First-principles data

When substitutional Pm on the Ca site (Pm_Ca) in double perovskite Sr₂CaWO₆ [P2₁/c, #14] is calculated with r²SCAN with HSE06 band edges (remark: further charges may be stable), the zero phonon line (hole capture at charge 0) is 4.03 eV, the relaxation energy (hole capture at charge 0) is 0.83 eV, the mean phonon energy (hole capture at charge 0) is 82 meV, the lower bound on the Huang Rhys factor (hole capture at charge 0) is 10.2, the classical barrier to nonradiative capture (hole capture at charge 0) is 3.07 eV and the emission peak if radiative (hole capture at charge 0) is 3.20 eV.
When substitutional N on the O site (N_O) in monoclinic RbTmP₄O₁₂ [P2₁/c, #14] (reduced coordinates (0.27, 0.05, 0.6), position 4e) is calculated with r²SCAN with HSE06 band edges (remark: further charges may be stable), the zero phonon line (electron capture at charge 0) is 4.96 eV, the relaxation energy (electron capture at charge 0) is 1.31 eV, the mean phonon energy (electron capture at charge 0) is 97 meV, the lower bound on the Huang Rhys factor (electron capture at charge 0) is 13.4, the classical barrier to nonradiative capture (electron capture at charge 0) is 2.55 eV and the emission peak if radiative (electron capture at charge 0) is 3.65 eV.
When a neutral Sr vacancy (V_Sr) in tetragonal ordered Ba₀.₅Sr₀.₅TiO₃ [I4mm, #107] (μ_Sr at the Sr-rich limit) is calculated with DFT (r2SCAN), the unrelaxed formation energy is 10.30 eV and the change of net moment is 0.0 μB.
When a (001)-oriented orthorhombic Y₃VO₇ surface [C222₁, #20] (Y-terminated, with 3 O beneath, from the bulk band edges) is calculated with DFT (r2SCAN), the electron affinity is 2.3 eV.
We ran hybrid DFT (HSE06) on a statistically disordered mixed crystal of Cu₂Cd₀.₁₂₅Zn₀.₈₇₅GeS₄ [Pmn2₁, #31] and found that its computed band gap is 1.8 eV.
When the In–Be complex (In_Ga–Be_Ga) in GaN is calculated with hybrid DFT (HSE06), the binding energy (positive if they attract) (Fermi level at the valence band's top) is 0.09 eV, the binding energy (positive if they attract) (Fermi level at mid-gap) is 0.07 eV, the binding energy (positive if they attract) (Fermi level at the conduction band's bottom) is 0.07 eV and the binding energy (positive if they attract) (between neutral defects) is 0.09 eV.
We ran r²SCAN+rVV10 with HSE06 band edges on substitutional N on the S site (N_S) in monoclinic BS₂ [P2₁/c, #14] (Wyckoff site 4e at 0.24, 0.03, 0.27, growth conditions giving the lowest defect formation energy) and found that its formation energy with Fermi level at valence band top (charge +1) is 3.31 eV, its formation energy with Fermi level at valence band top (charge 0) is 2.61 eV and its formation energy with Fermi level at valence band top (charge -1) is 3.83 eV.
When substitutional C on the As site (C_As) in tetragonal ordered CdSn₀.₅Si₀.₅As₂ [I4̄, #82] (at the chemical potential limit most favorable to the defect) is calculated with r²SCAN+rVV10 with HSE06 band edges, the formation energy with Fermi level in mid gap is 2.76 eV.